With r2SCAN, we obtain for the (001) surface of Ba3Si2As4 (C2/c) (remark: on (001), next to As and Si) an energy of H2's fragments side by side in r2SCAN of -0.14 eV.